| crystal | system | functional | remark | sole stable charge state within the Si$_{0.75}$Ge$_{0.25}$ band gap [e] |
|---|---|---|---|---|
| an O vacancy near the interface of SiO2 on Si0.75Ge0.25(001) strained to Si | 0.4 Å into the amorphous SiO2 from interface 1 | r2SCAN | one site in one model; shallow levels aren't counted | 0.00 |